First-principles data

Compound; Space group; Theory; Isochoric specific heat at 298 K [J/(g K)]
Ba2UO10P2; P-1; r²SCAN; 0.361
Al2Ga2GeO8; C2/m; r²SCAN; 0.559
ordered In0.125Al0.875N; Cm; r²SCAN; 0.599
LiMnF4·H2O; Pnma; r2SCAN+U; 1.03
NbNaO2; P63/mmc; r²SCAN; 0.517
protactinium(V) chloride; C2/c; r2SCAN+rVV10; 0.343
Pb2PdBr6; P21/c; r2SCAN+rVV10; 0.219
ordered Sr0.5Ca0.5CO3; Pmc21; r²SCAN; 0.650